Calculated properties

Compound  Symmetry  Theory  Remark  Formation energy from the elements [eV atom⁻¹]
TeP₂O₆F₂  #147  PBEsol+D3(BJ)  doubtful: it includes the strain energy of another functional's geometry  -2.01